HSE06 run on C5H6BiCl4N in Cc finished: electronic permittivity = 3.16, refractive index = 1.78, birefringence = 0.108, reflectance below the gap = 0.078, electronic polarisability = 25.6 Å³ per formula unit